r2SCAN+D4 predicts that 1T-Sc2CCl2 has a density of 3.16 g/cm3 and an energy relative to competing phases of -59 meV atom⁻¹.
r2SCAN meta-GGA predicts that Li2(BF4)F (P-1) has a density of 2.39 g/cm3, an energy relative to competing phases of 47 meV atom⁻¹ and an E_coh of 4.84 eV atom⁻¹.
r2SCAN+rVV10 predicts that Na2AgBi (P4/mmm) has a density of 6.14 g/cm3, an energy relative to competing phases of 224 meV atom⁻¹, an E_coh of 2.12 eV atom⁻¹ and a total DOS at the Fermi energy of 0.30 per eV per atom.
r2SCAN+rVV10 predicts that Cs6InPb8 (R-3) has a density of 6.03 g/cm3, an energy relative to competing phases of 63 meV atom⁻¹, an E_coh of 2.44 eV atom⁻¹ and a total DOS at the Fermi energy of 0.48 per eV per atom.
r2SCAN meta-GGA predicts that Ag2AuI3 (C2) has a density of 6.35 g/cm3, an energy relative to competing phases of 28 meV atom⁻¹ and an E_coh of 2.36 eV atom⁻¹.
r2SCAN+rVV10 gives BaBr2 (P4/n) a density of 4.61 g/cm3, an energy relative to competing phases of 20 meV atom⁻¹ and an E_coh of 4.27 eV atom⁻¹. In the lab, BaBr2 (C23, Pnma) shows a density of 4.781 g/cm³. In the lab, BaBr2 (Pnma) shows a cohesive energy of 4.04 eV per atom (heats of formation).
r2SCAN+rVV10 predicts that CsKNa (Imma) has a density of 1.49 g/cm3, an energy relative to competing phases of 14 meV atom⁻¹, an E_coh of 0.93 eV atom⁻¹ and a total DOS at the Fermi energy of 0.76 per eV per atom.
r2SCAN+rVV10 predicts that YAgBi2 (P4/nmm) has a density of 9.84 g/cm3, an energy relative to competing phases of 36 meV atom⁻¹, an E_coh of 3.69 eV atom⁻¹ and a total DOS at the Fermi energy of 0.36 per eV per atom.
r2SCAN+rVV10 gives B4 MgSe a density of 3.29 g/cm3, an energy relative to competing phases of 19 meV atom⁻¹ and an E_coh of 3.71 eV atom⁻¹. In the lab, MgSe (phase not stated) shows a density of 4.21 g/cm³ and a cohesive energy of 662 kJ/mol (heats of formation).
r2SCAN meta-GGA predicts that TcRh2 (R-3m) has a density of 12.14 g/cm3, an energy relative to competing phases of 82 meV atom⁻¹, an E_coh of 5.81 eV atom⁻¹ and a total DOS at the Fermi energy of 1.00 per eV per atom.
r2SCAN meta-GGA predicts that Th3ZrO8 (I-42m) has a density of 8.95 g/cm3, an energy relative to competing phases of 59 meV atom⁻¹ and an E_coh of 7.88 eV atom⁻¹.
r2SCAN+rVV10 predicts that K2P3 (Fmmm) has a density of 2.03 g/cm3, an energy relative to competing phases of -34 meV atom⁻¹ and an E_coh of 3.06 eV atom⁻¹.
r2SCAN meta-GGA predicts that BaMn2Sb2 (P-3m1) has a density of 5.37 g/cm3, an energy relative to competing phases of 52 meV atom⁻¹ and an E_coh of 3.41 eV atom⁻¹.
r2SCAN meta-GGA gives PdSn4 (Im-3m) a density of 7.33 g/cm3, an energy relative to competing phases of 246 meV atom⁻¹, an E_coh of 3.39 eV atom⁻¹ and a total DOS at the Fermi energy of 0.56 per eV per atom.
r2SCAN+rVV10 predicts that NaSnIBr2 (Cc) has a density of 4.05 g/cm3, an energy relative to competing phases of 61 meV atom⁻¹ and an E_coh of 2.88 eV atom⁻¹.
r2SCAN meta-GGA predicts that CdZn(SeCN)4 (P21) has a density of 2.86 g/cm3 and an E_coh of 4.29 eV atom⁻¹. Measurements on CdZn(SeCN)4 (tetragonal, I-4) find a density of 3.338 g/cm³ (single crystal, X-ray density).
r2SCAN meta-GGA predicts that LaCuSb2 (P4/nmm) has a density of 7.37 g/cm3, an energy relative to competing phases of -12 meV atom⁻¹, an E_coh of 4.06 eV atom⁻¹ and a total DOS at the Fermi energy of 0.37 per eV per atom.
r2SCAN meta-GGA predicts that ThRhIn5 (P4/mmm) has a density of 9.03 g/cm3, an energy relative to competing phases of -20 meV atom⁻¹, an E_coh of 3.84 eV atom⁻¹ and a total DOS at the Fermi energy of 0.52 per eV per atom.
r2SCAN meta-GGA gives AuSbTe (C2/c) a density of 8.70 g/cm3 and an E_coh of 2.88 eV atom⁻¹.
DFT (PBEsol) gives Rb2K5BH4 (I-4m2) a density of 1.21 g/cm3 and a total DOS at the Fermi energy of 0.43 per eV per atom.
r2SCAN+rVV10 gives RuSeS (P213) a density of 7.27 g/cm3, an energy relative to competing phases of 18 meV atom⁻¹ and an E_coh of 4.78 eV atom⁻¹.
DFT (PBEsol) gives Ca2HgN (P-3m1) a density of 5.78 g/cm3 and a total DOS at the Fermi energy of 0.39 per eV per atom.
DFT (PBE) gives Pd2SnPo (P-6m2) a density of 9.97 g/cm3, an E_coh of 3.63 eV atom⁻¹ and a total DOS at the Fermi energy of 0.40 per eV per atom.
r2SCAN meta-GGA predicts that Li2MgIn3 (Pmma) has a density of 5.12 g/cm3, an energy relative to competing phases of 46 meV atom⁻¹, an E_coh of 2.27 eV atom⁻¹ and a total DOS at the Fermi energy of 0.29 per eV per atom.